Calculated properties

AlGaN2(100) (Pmc21) [wurtzite (11-20)]/AlInN2(010) (Pmc21) [wurtzite (10-10)] heterointerface by r2SCAN+rVV10 with HSE06 band edges -> valence offset (film less substrate) -0.59 eV, conduction offset (film less substrate) 1.28 eV
WN(10-10) (P-6m2) covered by MgO(100) (Fm-3m) by r2SCAN+rVV10 (remark: this method missed its lab check) -> electronic permittivity of the film along the normal 3.02
Hf2N2S(0001) (P-3m1) covered by V3B4(001) (Immm) by r2SCAN+rVV10 -> shortest distance across 1.94 Å, interface dipole -0.50 eV
P4/mmm MnIr(110) on P63/mmc Mg3BN3(10-10) by r2SCAN+rVV10 (remark: this method failed a lab check: work of separation) -> work of separation 1.76 J/m²
WTeSe/WSi2N4 vdW heterojunction by r2SCAN+rVV10 with HSE06 band edges -> electron barrier from the lower sheet into the upper -0.965 eV
MoS2(0001) (R3m) covered by Pt(111) (Fm-3m) by r2SCAN+rVV10 (remark: this method failed a lab check: work of separation) -> work of separation 1.05 J/m²
Ir(100) (Fm-3m) covered by La2O3(110) (Ia-3) by r2SCAN+rVV10 (remark: an idealized interface; this method failed its lab check) -> inverse interface capacitance with frozen ions -0.8 m²/F, added equivalent oxide thickness with frozen ions -0.3 Å
Sn in place of Si at the interface of C49-TiSi2(021) on Si(110), 1.19×10¹⁴ per cm² by DFT-r2SCAN (remark: an idealized interface; this method failed its lab check) -> shift of the electron barrier (doped less clean) -0.03 eV
ZrSi2(010) (Cmcm) contact on Bi4Si3O12(100) (I-43d) by r2SCAN+rVV10 with HSE06 band edges (remark: this method failed a lab check: a barrier's change between two metals on one substrate) -> hole barrier 2.62 eV
P(010) (Cmce) covered by Sn(101) (I41/amd) by r2SCAN+rVV10 (remark: this method failed a lab check: work of separation) -> work of separation 0.51 J/m²
a-Al2O3/crystalline Ti3ZrC4 interface, with 7 interfacial O atoms per nm² by DFT-r2SCAN (remark: a learned potential made the glass; this method failed its lab check) -> effective work function 4.294 eV
1L-GeS in contact with ZrSiSe by r2SCAN+rVV10 -> unrelaxed work of separation 0.319 J/m², spacing 3.163 Å, work function of the contact 4.877 eV, change of vacuum level on adding the sheet -0.114 eV
Nb(110) (Im-3m) covered by LaOBr(001) (P4/nmm) by r2SCAN+rVV10 (remark: this method missed its lab check) -> electronic permittivity of the film along the normal 4.27
Na(110) on Sr-ended SrSnO3(010) (orthorhombic perovskite structure) by r2SCAN+rVV10 -> spacing 2.69 Å
film of Ni2Ge on GaAs(110) by r2SCAN with HSE06 band edges (remark: this method failed a lab check: a barrier's change between two contacts on one III–V crystal; this method failed a lab check: a barrier's change between two nitrides or other such compounds on Si or Ge) -> electron barrier 0.55 eV, hole barrier 0.68 eV
Sb(0001) in contact with rock salt-type TiN(110) by r2SCAN+rVV10 -> work of separation 1.29 J/m², work of adhesion (at most twice the metal's surface energy) 0.60 J/m², contact angle 0 degrees, spacing 2.51 Å
AlSb(110) (F-43m)/CaF2(110) (Fm-3m) heterointerface by r2SCAN+rVV10 with HSE06 band edges -> valence offset (film less substrate) 5.62 eV, conduction offset (film less substrate) -2.31 eV
CuBr(110) (F-43m)/SiGe(110) (F-43m) heterointerface, lattice match 2 by r2SCAN+rVV10 (remark: this method missed its lab check) -> valence offset (film less substrate) 0.26 eV, conduction offset (film less substrate) 0.45 eV
I-42d AgInS2(110) on F-43m InSb(110) by r2SCAN+rVV10 with HSE06 band edges -> valence offset (film less substrate) -1.23 eV, conduction offset (film less substrate) 0.13 eV
Rb2Se3(110) (Cmc21) covered by SnO2(100) (P42/mnm) by r2SCAN+rVV10 -> work of separation 0.55 J/m², shortest distance across 2.66 Å, interface dipole 2.22 eV
Ni(001) on PbWO4(101) (scheelite structure) by r2SCAN+rVV10 -> spacing 1.94 Å
Cu(001) in contact with Ta-terminated TaN(0001) (ε-TaN type) by r2SCAN+rVV10 -> work of separation 4.63 J/m², work of adhesion (at most twice the metal's surface energy) 4.04 J/m², contact angle 0 degrees, spacing 1.99 Å
film of NiZn on H-terminated diamond(110) by r2SCAN with HSE06 band edges (remark: this method failed its lab check) -> electron barrier 4.86 eV, hole barrier 0.43 eV
P63/mmc Dy(10-11) on F-43m InSb(110) by r2SCAN+rVV10 (remark: this method failed a lab check: work of separation) -> work of separation 1.91 J/m²
K0.5Na0.5NbO3/NaTaO3 on SrTiO3(001) by a dielectric-dependent hybrid+SOC (remark: this method failed a lab check: barrier for electrons) -> electron barrier from the first layer into the second 0.987 eV
Ir(001) in contact with A-type sesquioxide-type La2O3(0001) by r2SCAN+rVV10 with HSE06 band edges -> electron barrier 2.72 eV
Al3Sc(111) in contact with scheelite-type LiYF4(101) by r2SCAN+rVV10 -> spacing 1.94 Å
BiCuS2(100) (Pnma) covered by InSe(0001) (R3m) by r2SCAN+rVV10 -> work of separation 0.29 J/m², shortest distance across 3.46 Å, interface dipole 0.08 eV
SiSe2(010) (Ibam) covered by Xe(110) (Fm-3m) by r2SCAN+rVV10 -> work of separation 0.10 J/m², shortest distance across 3.88 Å, interface dipole -0.10 eV
ZnSiAs2(110) (I-42d)/CuCl(110) (F-43m) heterointerface by r2SCAN+rVV10 (remark: this method missed its lab check) -> valence offset (film less substrate) -0.15 eV, conduction offset (film less substrate) 0.29 eV
W(110) in contact with rutile-type ZnF2(110) by r2SCAN+rVV10 -> spacing 2.07 Å
Rh(001) in contact with ZrO2(001) (baddeleyite type) by r2SCAN+rVV10 -> spacing 1.55 Å